First-principles data

We ran r2SCAN meta-GGA on FrBiCl6 (R-3) and found that its mass density is 4.114 g/cm3, its avg. NN distance rNN is 2.657 Å, its lattice parameter along the a axis is 9.879 Å, its unit-cell edge length c is 9.237 Å and its mean radius of the first coordination shell around the chlorine site is 2.501 Å.
When Ga2Al3Se8 (C2/m) is calculated with r2SCAN meta-GGA, the mass density is 4.939 g/cm3, the avg. NN distance rNN is 2.451 Å, the lattice parameter along the a axis is 12.52 Å, the lattice constant b is 7.540 Å, the unit-cell edge length c is 6.495 Å and the conventional-cell β is 110.8 degrees.